Calculated properties

* hexagonal HgNbO2 (P-6m2, hexagonal): r2SCAN theoretical density 9.10 g/cm^3, energy above the convex hull of competing phases 199 meV/atom, atomization energy per atom 5.04 eV atom⁻¹, DOS(EF) 0.54 per eV per atom
* orthorhombic CdSbAs (Pna21, orthorhombic): r2SCAN theoretical density 5.44 g/cm^3, energy above the convex hull of competing phases 22 meV/atom, atomization energy per atom 2.25 eV atom⁻¹
* orthorhombic Sr2Ti3O8 (Cmm2, orthorhombic): r2SCAN theoretical density 4.82 g/cm^3, energy above the convex hull of competing phases 33 meV/atom, atomization energy per atom 6.50 eV atom⁻¹
* orthorhombic Mg3Zr4N7 (Cmmm, orthorhombic): PBEsol theoretical density 5.62 g/cm^3, energy above the convex hull of competing phases 1 meV/atom, DOS(EF) 0.08 per eV per atom
* tetragonal Mg4Te3Br2 (I-4m2, tetragonal): r2SCAN+rVV10 theoretical density 3.65 g/cm^3, energy above the convex hull of competing phases 57 meV/atom, atomization energy per atom 3.17 eV atom⁻¹
* orthorhombic LaPd2O3 (Pmmn, orthorhombic): r2SCAN theoretical density 7.50 g/cm^3, energy above the convex hull of competing phases 251 meV/atom, atomization energy per atom 5.09 eV atom⁻¹, DOS(EF) 0.30 per eV per atom
* Al2TiO5 (Pnma): r2SCAN theoretical density 3.70 g/cm^3, energy above the convex hull of competing phases 41 meV/atom, atomization energy per atom 6.53 eV atom⁻¹; vs expt.: Al2TiO5 (α, orthorhombic): density 3.68 g/cm³
* Y3IrO6 (R-3): r2SCAN theoretical density 6.83 g/cm^3, energy above the convex hull of competing phases 78 meV/atom, atomization energy per atom 6.70 eV atom⁻¹
* rock-salt InN (Fm-3m): r2SCAN theoretical density 8.48 g/cm^3, energy above the convex hull of competing phases 169 meV/atom, atomization energy per atom 3.52 eV atom⁻¹; vs expt.: InN (P63mc): cohesive energy 3.86 eV per atom (heats of formation); InN (wurtzite, P63mc): density 6810 kg/m³, or 6.81 g/cm³ (300 K)
* trigonal Y5C18P4 (P321, trigonal): r2SCAN+rVV10 theoretical density 3.59 g/cm^3, energy above the convex hull of competing phases 35 meV/atom, atomization energy per atom 7.05 eV atom⁻¹, DOS(EF) 0.13 per eV per atom
* rhombohedral TlYSe2 (R-3m, rhombohedral): r2SCAN+rVV10 theoretical density 6.54 g/cm^3, energy above the convex hull of competing phases -58 meV/atom, atomization energy per atom 4.63 eV atom⁻¹; vs expt.: TlYSe2 (monoclinic): density 6.34 g/cm³ (X-ray)
* trigonal HfGe2N4 (P-3m1, trigonal): r2SCAN+rVV10 theoretical density 7.59 g/cm^3, energy above the convex hull of competing phases 64 meV/atom, atomization energy per atom 5.59 eV atom⁻¹